First-principles data

DFT-r2SCAN gives Ti2La3N6 [I4/mmm] a bulk modulus of 163 GPa.